Simulation summary

orthorhombic InAl$_2$PAs$_2$ (Immm) by vdW-DF3-opt2 => enthalpy of formation -0.19 eV per atom
IrNiSi4 (P4/mmm) by AM05 => enthalpy of formation -0.55 eV per atom
trigonal BaSrCu$_2$Ga$_2$ (P$\bar{3}$m1) by DFT (PBEsol) => enthalpy of formation -0.22 eV per atom
rhombohedral SrCaS$_2$O$_8$ (R$\bar{3}$) by DFT (PBEsol) => enthalpy of formation -2.28 eV per atom
tetragonal Hf$_2$TiTaN (P4/mmm) by HSE06 hybrid DFT => enthalpy of formation -0.74 eV per atom
monoclinic Mg$_2$Ge$_2$P$_3$As (C2) by r2SCAN meta-GGA => enthalpy of formation -0.39 eV per atom
Ca2MgSi3 (R-3m) by PET-MAD-S 1.6 (machine-learned potential) => enthalpy of formation -0.30 eV per atom
tetragonal Nb$_7$Mo (I4/mmm) by PET-MAD-S 1.6 (machine-learned potential) => enthalpy of formation -0.02 eV per atom
orthorhombic Ba$_2$PdCu (Amm2) by DFT-LDA => enthalpy of formation -0.25 eV per atom
tetragonal SrAuCuSi$_2$ (I$\bar{4}$m2) by PET-OMAD-S (machine-learned potential) => enthalpy of formation -0.48 eV per atom
PbSn2SSe2 (P-3m1) by r2SCAN meta-GGA => enthalpy of formation -0.49 eV per atom
monoclinic In$_2$CuAg (Pm) by DFT (PBEsol) => enthalpy of formation 0.05 eV per atom
orthorhombic Li$_2$ZnI$_4$ (Cmmm) by DFT (PBEsol) => enthalpy of formation -1.07 eV per atom
tetragonal MgCaGe$_2$P$_4$ (I$\bar{4}$) by AM05 (remark: doubtful: it includes the strain energy of another functional's geometry) => enthalpy of formation -0.35 eV per atom
PtTeF2 (P21/m) by rVV10 => enthalpy of formation -1.20 eV per atom
rhombohedral Ta$_2$Ti$_3$Ge (R$\bar{3}$m) by DFT (PBEsol) => enthalpy of formation -0.15 eV per atom
MgHg3SeTe3 (Amm2) by PET-OMat-S (machine-learned potential) => enthalpy of formation -0.34 eV per atom
Mo2TiSi3 (Amm2) by DFT (PBEsol) => enthalpy of formation -0.46 eV per atom
cubic MgAuCuSn (F$\bar{4}$3m) by DFT (PBEsol) => enthalpy of formation -0.17 eV per atom
CaPd2Sn (R-3m) by DFT-LDA (remark: doubtful: it includes the strain energy of another functional's geometry) => enthalpy of formation -0.71 eV per atom
hexagonal HfLi$_2$ (P6/mmm) by DFT-LDA => enthalpy of formation 0.36 eV per atom
K2C4N4IBr (C2/m) by r2SCAN meta-GGA => enthalpy of formation 0.00 eV per atom
monoclinic CoFe$_3$Cu (P2/m) by PET-OMat-S (machine-learned potential) => enthalpy of formation 0.10 eV per atom
tetragonal Mg$_4$Zn$_3$In (P4/mmm) by HSE06 hybrid DFT => enthalpy of formation -0.06 eV per atom